bare tungsten(110) versus amorphous SiO2, OH coverage 4.1 nm⁻², initial uptake of tetrakis(dimethylamido)zirconium after the inhibitor bis(dimethylamino)dimethylsilane (100 Pa; a full layer wherever it stays), p_precursor = 10 Pa; transition-state theory on optB88-vdW//r2SCAN+rVV10 (no better than guessing on published processes) (remark: r2SCAN+rVV10 missed its lab check on sticking probabilities; first steps on ideal surfaces, not a film's selectivity; one patch of a glass that a learned potential made; the slab has a lower form; this approach missed its lab check on selectivity; uptake on SiO2 may be too high; uptake on W(110) may be too high); log10 of the uptake rate on W(110) over that on SiO2 (150 °C): -13.5; log10 of the uptake rate on W(110) over that on SiO2 (250 °C): -11.3; log10 of the uptake rate on W(110) over that on SiO2 (350 °C): -9.8